Simulation summary

hexagonal Cs₃Cr₂Cl₉ (space group P6₃/mmc)
functional: r²SCAN+U+rVV10
shortest Cr–Cl bond length: 2.29 Å
shortest Cs–Cl bond length: 3.56 Å

trigonal MnTi₄S₈ (space group P3̄m1)
functional: r²SCAN+rVV10
shortest Ti–S bond length: 2.39 Å
shortest Mn–S bond length: 2.50 Å

monoclinic Rb₃Bi₂USe₆ (space group C2/m)
functional: r²SCAN+rVV10
shortest Bi–Se bond length: 2.97 Å
shortest U–Se bond length: 2.97 Å
shortest Rb–Se bond length: 3.41 Å

tetragonal Pd₂AuBi (space group P4/mmm)
functional: r2SCAN
shortest Pd–Au bond length: 2.86 Å
shortest Pd–Bi bond length: 2.93 Å

FePd5Zn2 (space group Pbam)
functional: r2SCAN
shortest Fe–Pd bond length: 2.49 Å
shortest Pd–Zn bond length: 2.60 Å

orthorhombic HfCo₆Zn₅ (space group Cmmm)
functional: r2SCAN
shortest Co–Zn bond length: 2.44 Å
shortest Hf–Co bond length: 2.57 Å

tetragonal Mg₅AgZn₄ (space group P4/mmm)
functional: r2SCAN
shortest Mg–Zn bond length: 2.82 Å
shortest Mg–Ag bond length: 2.85 Å

Sc3Rh2Si3 (space group Cmcm)
functional: r2SCAN
shortest Rh–Si bond length: 2.37 Å
shortest Sc–Si bond length: 2.76 Å

monoclinic Hf₂ON₂ (space group C2/m)
functional: r2SCAN
shortest Hf–N bond length: 2.07 Å
shortest Hf–O bond length: 2.07 Å

Ba5Ag2Ga (space group I4/mcm)
functional: r2SCAN
smallest silver–silver separation d_min: 2.83 Å
shortest Ba–Ag bond length: 3.55 Å
shortest Ba–Ga bond length: 3.70 Å

cubic Fr₂AgSbCl₆ (space group Fm3̄m)
functional: r²SCAN+rVV10
shortest Sb–Cl bond length: 2.65 Å
shortest Ag–Cl bond length: 2.68 Å
shortest Fr–Cl bond length: 3.77 Å

Mg16ZrAl12 (space group R3m)
functional: r2SCAN
smallest aluminum–aluminum separation d_min: 2.65 Å
shortest Mg–Al bond length: 2.82 Å
smallest magnesium–magnesium separation d_min: 3.01 Å
shortest Mg–Zr bond length: 3.02 Å